Calculated properties

When CsRb4AuAs2 (R-3m, #166) is calculated with HSE06, the calculated least direct gap is 1.91 eV and the calculated band gap with spin-orbit coupling is 1.47 eV.
When EuHfP2 (R-3m, #166) is calculated with r2SCAN, the density is 7.63 g/cm³, the energy above competing phases is -134 meV/atom, the cohesive energy is 5.35 eV/atom and the states at Fermi level is 0.48 per eV per atom.
When Ba3In2O5Cl2 (I4/mmm, #139) is calculated with r2SCAN+rVV10, the calculated least direct gap is 3.03 eV.
When MgHfH6 (Pm-3, #200) is calculated with PBE, the volume is 7 Å³ per atom.
We ran r2SCAN on U5ZrC3 (P3m1, #156) and found that its formation energy is -0.3 eV per atom.
When CsInH2 (Cmcm, #63) is calculated with HSE06, the calculated band gap is 1.4 eV.
We ran r2SCAN+U+rVV10 on Sr2FeO3 (Immm, #71) and found that its density is 5.21 g/cm³ and its energy above competing phases is 5 meV/atom.
When GeTa2O7 (Cc) is calculated with PBE, the formation energy is -2.4 eV per atom.
We ran PBE on VCr2SiB4 (Pmmm, #47) and found that its density is 5.52 g/cm³, its energy above competing phases is 17 meV/atom, its cohesive energy is 5.94 eV/atom and its states at Fermi level is 0.37 per eV per atom.
We ran r2SCAN on BaGd2PdO5 (P4/mbm, #127) and found that its magnetic moment is 0.0 μB per atom.
When Rb3YBr6 (R3, #146) is calculated with an optimally tuned hybrid (PBE-based), the tuned share of exact exchange at short range is 51.5 % and the spread of the Wannier function that it's tuned on is 1.78 Å².
When Mn2TlAsTe (I4mm) (transition: Néel) is calculated with r2SCAN+rVV10 fit to orders, the mean-field Néel temperature by the fit to orders is 1225 K and the Curie-Weiss temperature by the fit to orders is -2120 K.